Simulation summary

[HSE06+D3(BJ)] S vacancy near the interface of amorphous HfO₂ on one-layer MoS₂, 1.5 Å from interface 1 on the monolayer MoS₂ side, 3-fold Mo-coordinated site (remark: one site in one model; a nearby site is lower; a lower state of another sort isn't counted; a broken-symmetry spin state; this method missed its lab check): optical charge transition level from 0 to -1 with respect to the VBM of single-layer MoS₂, positive upward = 1.67 eV, ionic relaxation energy in charge state -1 after a vertical transition from charge state 0 = 0.23 eV, optical charge transition level from -1 to 0 with respect to the VBM of single-layer MoS₂, positive upward = 1.22 eV, ionic relaxation energy in charge state 0 after a vertical transition from charge state -1 = 0.21 eV, mass-weighted structural difference between the equilibrium geometries in charge states 0 and -1 = 1.5 amu^½ Å